Simulation summary

- OH-terminated a-MoO$_3$ (4.1 OH/nm²) as a model for molybdenum native oxide, reaction O-H* + Ru(dmbd)(CO)3 → O-Ru(CO)3(dmbd·H)* (Ru(dmbd)(CO)3 = tricarbonyl(2,3-dimethylbutadiene)ruthenium), simulation cell cross-section 1.46 nm²: r²SCAN+rVV10 (remark: this method missed its lab check on barriers; a lower path may exist; a structure isn't fully relaxed; an electron probably moves on adsorption; one patch of a glass that a learned potential made; the path was followed in a higher electronic state) E$_a$ from the adsorbed state 0.77 eV
- tetragonal (P42/nmc) HfO2 with Ba on 3.12% of the cation sites and Nb on 6.25% of the cation sites, stress-free, one quasi-random Hf29Nb2BaO64 cell: HSE (remark: not checked against measurements; the tetragonal cell is distorted, and is tetragonal only on average) theoretical energy band gap (counting any defect levels) 4.9 eV
- H-covered Ge(001)-2×1, reaction SiH2(g) + H* → SiH3* (insertion in a surface bond) at a surface Sn atom next to Ge, 2.56 nm² cell: ωB97M-V//r²SCAN+rVV10 with a CCSD(T) cluster correction (remark: not checked against measurements; a structure isn't fully relaxed) ΔE$_{rxn}$ from the separated reactants to the product -2.91 eV
- gaseous TiF2(NH2)⁻, singlet, anion of: amidodifluorotitanium: r²SCAN-D4//ωB97X-D3(BJ) (remark: a ground state's spin is unsure) E(triplet) − E(singlet) 0.02 eV
- the gas-phase reaction SiCl3OCH(CH2N(CH3)2)(CH3) → CH3N(CH3)CH2CHCH2 + SiCl3OH: PBE0-D3(BJ) (remark: the same calculation in ωB97M-V missed its lab check on main-group barriers) activation enthalpy ΔH‡ at 298 K, one step 223.5 kJ mol⁻¹, activation entropy at 298 K and 1 bar (one step) 6 J/(mol K)
- gas-phase reaction Al(CH3CH(CH3)O)I2 → Al(CH3CH(CH3)O)I + I: PBE0-D3(BJ) (remark: not checked against measurements) ΔH$_r$(T = 298 K) 324.7 kJ mol⁻¹, reaction entropy change, ΔS$_r$, at 298 K and 1 bar 137 J/(mol K)
- cleavage of the Sc–N bond by HCl in water for the Sc(OH)$_2$(H$_2$O)-NHSc(OH)$_2$(H$_2$O) cluster model of ScN, 3 additional explicit water molecules, 1 M preassociated etchant, incoming ligand binds to the metal first: ωB97M-V/SMD//B3LYP-D4 (remark: this method missed its lab check; the change with temperature is unreliable; the metal has fewer neighbors than in many solids, so may react far more easily than its film; the metal may hold too few waters; ωB97M-V's barriers on metals are below measured ones; forms with a further bridge, which can be much lower, were left out) maximum Gibbs energy rise from the reactants or any minimum to a later transition state at 80 °C 68.3 kJ mol⁻¹, log10 of the pseudo-first-order Eyring rate constant per bond in s⁻¹ at 80 °C and 1 mol/L preassociated etchant 2.8
- the gas-phase dissociative ionization e⁻ + SiF2(OtBu) → SiF2 + OtBu⁺ (rearranged) + 2 e⁻: B2GP-PLYP-D3(BJ)//ωB97X-D3(BJ) (remark: not checked against measurements) minimum energy thermochemically required for the reaction at 0 K 8.86 eV
- In-Ga-Zn oxide (amorphous, 3:1:1 metal atomic ratio), In atom (bonded to 6 O; 3.11 Å from the defect) at interstitial H (charge -1; as a hydroxyl; nearest metals In at 2.5 Å, Zn at 2.7 Å, In at 2.7 Å, In at 2.8 Å and Zn at 3.1 Å): HSE06 on r²SCAN geometries (remark: such values missed their lab check, which had only other elements; a learned potential made the glass; it may ionize in a larger cell; metals trap two of the electrons, and in HSE06 such forms are almost never as stable as charge +1) ¹¹⁵In quadrupole coupling C_Q (eQV_zz/h) -116 MHz
- Ti2AlC (P63/mmc), B migration by the interstitial mechanism, at the highest saddle for diffusion in three dimensions, B next to 1 C and 2 Ti: r²SCAN partial charge on boron from Bader analysis -0.46 e, QTAIM atomic basin volume of B 9.7 Å³
- the gas-phase ion-pair formation e⁻ + SiMe(OH) → SiMe⁺ + OH⁻ + e⁻: B2GP-PLYP-D3(BJ)//ωB97X-D3(BJ) (remark: not checked against measurements) minimum energy thermochemically required for the reaction at 0 K 10.41 eV
- the reaction AlClF2* → AlF2* + Cl* on Al/Ir-terminated IrAl(110): RPBE//rev-vdW-DF2 (remark: an earlier saddle may be higher) activation energy from the adsorbed reactant 0.56 eV, E$_{TS}$ relative to the gas-phase reactant -0.92 eV
- the gas-phase reaction ZnH2 + HF → ZnHF + H2: r²SCAN-D4//PBE0-D3(BJ) (remark: not checked against measurements) 298 K reaction enthalpy -81.9 kJ mol⁻¹
- glassy ZrO$_2$, one Kr atom, most stable site in a single supercell, center 2.1 Å from the nearest unperturbed host atom, shortest guest–host distance d(Kr–O) = 2.70 Å, static: r²SCAN+rVV10 (remark: a learned potential made the glass; bonds of the glass change) highest harmonic vibrational wavenumber of the guest in the rigid glass 150 cm^-1, 2nd highest harmonic frequency from the guest-only partial Hessian 130 cm^-1, 3rd highest harmonic frequency of the guest (host atoms fixed) 110 cm^-1
- Rh(111) (clean surface), C atom (in C4O4W; bonded to O and W; one of 3 alike) of reacted W(CO)6 (split into C4O4W (on Rh) and 2 × CO (on Rh)), surface coverage 1.01 nm⁻²: PBEsol ΔSCF on r²SCAN+rVV10 geometries (remark: its lab check passed, but had no case like this; other products may be lower) BE(C 1s) relative to the Fermi edge with single-line experimental calibration 285.43 eV
- reaction Ge(GeH$_3$)$_2$(OH)-GeH$_3$ + H2O (Ge-Ge cleavage, aqueous, Ge cluster model), direct mechanism in pure water, no adduct, 3 extra explicit H2O: r²SCAN-D4/SMD//B3LYP-D4 (remark: this method missed its lab check; in ωB97M-V/SMD it lies below a neighboring minimum, so is no barrier from that side) free energy of the hydrogen-transfer transition state TS2 with respect to the isolated reactants at 25 °C 109.8 kJ mol⁻¹